DFT results

With SevenNet-0 (machine-learned potential), we obtain for K6H4ClF (C2/m) a volume of 24.4 Å³ per atom.